Computed values

Crystal	Space group	Functional	HSE06 maximum directional coefficient of thermal expansion at room temperature [×10⁻⁶ K⁻¹]	HSE06 maximum axial CTE magnitude at room temperature [×10⁻⁶ K⁻¹]
GaSiPN4	I212121	first-order quasi-harmonic phonons in HSE06 (with r2SCAN's k-mesh correction)	2.1	2.1